First-principles data

m-ZrO2 (-111) slab in vacuum (P21/c, 8 cation layers), clean surface; one-shot HSE06 on r2SCAN+rVV10 orbitals and geometries (remark: this method missed its lab check; the k-mesh can miss a band edge); bulk-referenced ionization potential (average of the two surfaces) 7.90 eV
vacuum-separated HfO2 (110) slab containing 6 cation planes and constructed from the tetragonal structure (space group P42/nmc), both surfaces with 2 × (2 F in place of one O) per 26 Å² cell each, indexed to a 3.6 Å × 3.6 Å × 5.2 Å cell; HSE06 on r2SCAN+rVV10 geometries (remark: not checked against measurements; it may have no barrier to the lower form; only metastable; the k-mesh can miss a band edge); VBM depth below the mean vacuum level of the two faces 8.81 eV; electron affinity referenced to the mean vacuum level of the two surfaces 2.59 eV; calculated bandgap (counting any surface states) 6.22 eV
a free-standing (001) film of 3 cation layers cut from polar orthorhombic (Pca21) Hf0.5Zr0.5O2, polar axis c, Hf and Zr in alternate planes, 1×2 cell, with 1 × (O²⁻ added on the positive face and O²⁻ taken off on the negative face) per 53 Å² cell, faces named by its polarization as cut; r2SCAN+rVV10 (remark: not checked against measurements; the film left that phase as it relaxed, and what it became depends on the search; the k-mesh can miss a band edge); ionization potential E_vac − E_VBM at the positively polarized surface 7.84 eV; IP on the negative side of the polarization 7.40 eV; electron affinity χ of the positively poled surface 3.58 eV; EA (negative polar face) 3.14 eV; calculated bandgap (counting any surface states) 4.26 eV